Computed values

crystal & symmetry & case & method & remark & K0 [GPa] \\
\hline
Mn2FeNi3 & P4/mmm & - & MEAM (force field) & - & 166 \\
spinel-type lithium orthomolybdate & - & - & PET-OMAD-S (machine-learned potential) & - & 80 \\
Na2CuSbS4 & Amm2 & - & MACE-MPA-0 (machine-learned potential) & doubtful: it relaxed to a cell whose proportions differ from the given one's by over 8% & 28 \\
Hg3Cd5S7Se & P3m1 & - & Stillinger-Weber (force field) & - & 62 \\
Cu2InGaSe4 & I-4 & - & PET-OMAD-S (machine-learned potential) & - & 24 \\
Hf3Pt2CoAl3 & P-62m & - & DFT (PBEsol) & - & 171 \\
La4Au3Ge & Pmm2 & - & hybrid DFT (HSE06) & - & 65 \\
KBe4As3 & P4/mmm & - & DFT (r2SCAN) & - & 50 \\
KScSSe & R3m & - & hybrid DFT (HSE06) & - & 48 \\
Li2TlGaSe4 & I-42m & - & PET-MAD-S 1.6 (machine-learned potential) & - & 37 \\
Tl2CdTe2 & P21/m & - & PET-OMat-S (machine-learned potential) & - & 13 \\
SiGe & Pnnm & - & SevenNet-0 (machine-learned potential) & - & 70 \\
Ag6O2ClBr & Cmmm & - & DFT (r2SCAN) & doubtful & 75 \\
Sc3SbTe2 & C2/m & atomic ordering with C2/m symmetry & PET-OMat-S (machine-learned potential) & - & 60 \\
Nb2MoNi & Fm-3m & at the lattice parameters of Nb2MoRu & DFT (r2SCAN) & doubtful: the cells may be in different spin or electronic states, so their differences needn't come from the stated change & 167 \\
Cs2AuBi & Cmcm & - & DFT (PBEsol) & - & 12 \\